the Cu2MgSiTe3S(001) surface (space group Cm) was studied in r²SCAN+rVV10, where its γ_surf equals 0.5 J/m2.

Within r²SCAN, the ordered Ga0.5Al0.5SiCN(010) surface (space group Pm) is found to have a γ_surf of 2.7 J/m2.